Computed values

* Ti2FeSbO8 in C2/m: r²SCAN+U magnetization M 0.0 μ_B/atom
* Sr3ON4 in I4/mmm: r²SCAN+rVV10 magnetization M 0.0 μ_B/atom